Computed values

BaSi6N8O [Imm2]
functional: DFT-r2SCAN
static relative permittivity: 11.7

BiSbS2O2 [No. 63]
functional: DFT-r2SCAN
formation energy from the elements: -0.81 eV atom⁻¹

RbCdSbBr6 [No. 149]
functional: DFT-HSE06
calculated Eg: 3.80 eV

Pb5SnTe6 [No. 12], +0.75% equibiaxial strain in (100)
functional: HISS
calculated Eg (direct): 0.977 eV
E(ε) − E(0): 0.763 meV per atom
mean in-plane stress σ∥ (positive = tensile): 0.492 GPa

Ag2AcScSe4 [No. 10]
functional: WC
remark: doubtful
average electron effective mass: 0.54 m_0

Zr3Ag [No. 223]
functional: DFT-HSE06
calculated Eg: 0.00 eV

In4NAs2Sb [I-42m], at 0.5 GPa
functional: DFT-PBEsol
remark: without LO-TO splitting
highest phonon wavenumber at q = 0 (without LO–TO splitting): 478 cm⁻¹

CaLaPdAg [No. 216]
functional: revTPSS
atomic volume: 24.1 Å³/atom

L12 TaCo3 [Pm-3m]
functional: HISS+SOC
N(E) within ~0.2 eV of EF: 0.308 states/eV per atom
mean Fermi velocity ⟨vF⟩: 4.602 10⁵ m/s

Ga3SbNAs3 [Pmm2], on the lattice of Ga3AlNAs3
functional: DFT-PBEsol
lowest optical phonon frequency at Γ (imaginary shown as negative): -61.61 cm⁻¹

Ga2Te3 [No. 166]
functional: DFT-HSE06
calculated Eg: 0.00 eV
experiment: Ga2Te3 (sphalerite, F-43m): band gap = 1.35 eV (298 K)

ordered Hf0.5Zr0.5VGe [No. 107]
functional: DFT-PBEsol
atomic volume: 16.3 Å³/atom

ordered Zr0.5Ti0.5Se1.5Te0.5 [No. 156]
functional: DFT (LDA)
formation energy from the elements: -1.14 eV atom⁻¹

ordered In0.25Ga0.25Al0.5P [No. 82]
functional: r²SCAN-L
atomic volume: 21.5 Å³/atom

Ta3ZrTi2N6 [No. 123]
functional: DFT-r2SCAN
N(E) within ~0.4 eV of EF: 0.421 states/eV per atom

La2Ru4ZnSn3 [P-4m2], on the lattice of La2Ru4ZnGe3
functional: DFT-PBEsol
remark: without LO-TO splitting
highest phonon wavenumber at q = 0 (without LO–TO splitting): 313 cm⁻¹